DFT results

At the r2SCAN meta-GGA level, VCr2Cu in P4/nmm shows a site magnetic moment (max.) of 2.40 Bohr magnetons, a magnetization of 0.00 T and a Fermi-level spin polarization magnitude of 0.00 %.